atomic S adsorbed on bare monoclinic HfO<sub>2</sub>(-111), coverage of 0.76 nm⁻²
functional: r2SCAN+rVV10
shortest bond length between an S atom of the adsorbate and an Hf atom of the surface: 2.60 Å
shortest bond length between an S atom of the adsorbate and an O atom of the surface: 1.73 Å